Relaxed structures from a DFT study of Zr(NMe2)4 adsorbed on hydroxylated β-Ga2O3(010), with 5.8 terminal OH and 5.8 bridging OH per nm²

They can include metastable forms and reference structures, such as a clean host or a free molecule. Learned potentials proposed many of the starting structures, and made any amorphous part.

A slab (C8Ga48H56N4O88Zr), relaxed in r2SCAN+rVV10 with the first 64 atoms held:
205
Lattice="11.595 0 0 -2.9132 11.8541 0 0 0 36" pbc="T T F"
H 0.086 2.013 5
H 5.877 2.017 5.003
H 3.481 5.823 5.08
H 9.279 5.826 5.08
H 0.776 6.104 5.14
H 6.575 6.106 5.142
H 3.143 9.469 5.338
H 8.938 9.467 5.337
O 2.661 6.245 5.365
O 8.458 6.245 5.366
O -0.102 5.953 5.536
O 5.697 5.956 5.538
O 2.764 10.25 5.752
O 8.56 10.249 5.751
O -0.211 1.915 5.909
O 5.583 1.913 5.912
H -0.789 7.461 6.334
H 5.008 7.463 6.335
H 4.661 0.448 6.402
H 10.461 0.448 6.402
H -1.98 11.414 6.382
H 3.818 11.414 6.382
H 4.384 3.201 6.571
H 10.173 3.206 6.567
Ga 0.117 4.928 7.009
Ga 5.914 4.929 7.009
Ga 2.827 6.977 6.999
Ga 8.624 6.977 7
O 1.466 0.061 7.066
O 7.263 0.061 7.067
O -1.32 7.886 7.054
O 4.476 7.888 7.054
O 1.3 11.826 7.138
O 7.098 11.827 7.137
O 1.547 3.789 7.156
O 7.344 3.789 7.156
O 4.306 3.982 7.152
O 10.102 3.982 7.155
O 1.374 8.075 7.207
O 7.172 8.075 7.207
Ga 1.709 9.922 7.244
Ga 7.506 9.922 7.244
Ga 1.116 1.959 7.26
Ga 6.912 1.959 7.261
Ga 2.921 4.041 8.534
Ga 8.717 4.042 8.535
Ga 4.236 1.048 8.644
Ga 10.034 1.049 8.644
O 2.686 2.036 8.598
O 8.483 2.036 8.598
O 0.06 5.902 8.586
O 5.857 5.903 8.587
O 2.857 5.961 8.554
O 8.654 5.961 8.554
Ga -0.029 7.827 8.558
Ga 5.768 7.827 8.558
O 0.17 9.835 8.603
O 5.967 9.835 8.604
Ga -1.381 10.825 8.586
Ga 4.416 10.825 8.587
O 2.834 9.941 8.747
O 8.632 9.941 8.747
O 0.025 1.931 8.768
O 5.823 1.93 8.769
O 4.152 3.972 10.046
O -1.296 7.878 10.043
O 4.504 7.889 10.037
O 1.54 3.849 10.133
O 7.344 3.848 10.135
O 9.954 3.981 10.053
Ga 5.765 4.832 10.066
Ga -0.034 4.858 10.096
Ga 2.898 7.011 10.064
Ga 8.694 6.99 10.088
O 1.328 8.014 10.139
O 7.128 8.013 10.138
O -1.403 11.82 10.15
O 4.271 0.044 10.185
O 10.072 0.045 10.183
Ga 1.326 1.874 10.21
Ga 7.128 1.876 10.221
Ga 1.548 9.987 10.214
Ga 7.346 9.989 10.203
O 4.399 11.818 10.155
Ga 2.974 4.048 11.552
Ga 8.809 4.047 11.58
O 0.038 5.899 11.609
O 5.839 5.904 11.563
O 2.819 5.959 11.576
O 8.621 5.96 11.608
Ga -0.144 7.812 11.575
Ga 5.679 7.818 11.555
O 0.093 9.8 11.644
O 5.886 9.807 11.65
Ga 4.356 1.056 11.727
Ga 10.145 1.06 11.721
O 0.166 1.919 11.738
O 5.971 1.907 11.746
O 2.776 2.057 11.659
O 8.575 2.059 11.655
O 8.501 9.949 11.735
O 2.709 9.957 11.749
Ga -1.476 10.805 11.693
Ga 4.319 10.824 11.711
O 4.288 4.008 12.998
O 10.093 3.965 13.049
O 4.375 7.847 13.005
O -1.424 7.897 13.045
Ga 5.875 4.901 13.081
Ga 2.792 6.949 13.116
O 1.272 7.972 13.138
Ga 1.413 1.907 13.214
O 1.631 3.915 13.163
O 7.399 3.886 13.151
Ga 0.052 4.935 13.198
Ga 8.615 6.928 13.201
O 7.036 7.944 13.156
Ga 7.237 9.949 13.209
Ga 1.442 9.951 13.234
O -1.418 11.823 13.24
O 4.27 0.025 13.255
O 10.075 0.036 13.252
Ga 7.227 1.905 13.257
O 4.373 11.836 13.27
Ga 3.17 3.992 14.482
Ga 8.924 4.109 14.515
Ga -0.247 7.759 14.506
Ga 5.505 7.855 14.492
O 2.772 2.152 14.637
O 8.618 2.204 14.624
O 5.881 5.947 14.626
O 0.046 9.663 14.604
O 5.847 9.702 14.595
O 5.841 1.946 14.676
O 0.098 1.992 14.719
O 2.849 5.894 14.671
O 8.665 5.923 14.687
O 0.047 5.95 14.676
O 8.534 9.87 14.724
Ga 4.215 1.027 14.803
Ga 10.042 1.074 14.783
O 2.747 9.912 14.773
Ga -1.403 10.762 14.754
Ga 4.408 10.816 14.811
H 5.731 2.769 15.189
H 5.386 5.459 15.326
H 3.414 6.404 15.324
H 0.661 1.661 15.442
H 7.993 10.295 15.424
H 2.204 10.34 15.476
O 4.505 4.047 15.849
O 4.411 7.562 15.99
H 0.779 5.569 16.155
H 7.829 6.347 16.171
H 3.9 8.346 16.219
O 4.368 0.014 16.297
O 10.247 0.087 16.3
O 9.57 4.158 16.336
O -0.915 7.718 16.321
O -1.397 11.673 16.334
O 4.593 11.548 16.45
H 6.728 0.203 16.702
H 9.591 3.288 16.746
H 4.231 3.849 16.748
H -0.961 8.594 16.716
H -2.295 11.704 16.7
H 0.571 11.729 16.676
H 6.443 11.765 16.658
H 0.377 3.364 16.912
H 8.221 8.554 16.87
H 2.106 3.73 17.042
H 6.5 8.175 17.142
N 0.793 5.4 17.186
N 7.834 6.518 17.197
C 1.108 3.989 17.421
C 7.528 7.938 17.44
H 6.962 4.626 17.463
H 2.808 5.99 17.533
Zr 10.105 5.953 17.508
H 1.629 7.305 17.452
H 5.822 5.985 17.594
C 6.836 5.646 17.829
C 1.787 6.284 17.802
H 8.491 3.248 18.349
H 0.119 8.684 18.319
H 1.085 3.768 18.488
H 7.641 8.164 18.499
H 6.97 5.649 18.913
H 1.687 6.266 18.889
H -1.333 9.494 18.948
H 9.939 2.41 18.953
C 9.281 3.285 19.099
N 10.016 4.538 19.067
N -1.372 7.367 19.064
C -0.658 8.632 19.083
H -0.154 8.781 20.049
H 8.793 3.144 20.074
H -0.097 3.719 20.334
C -0.757 4.598 20.261
H -0.137 5.494 20.265
H 8.818 6.393 20.293
C 9.428 7.296 20.277
H 8.76 8.166 20.365
H 10.229 4.599 21.178
H -1.537 7.301 21.179
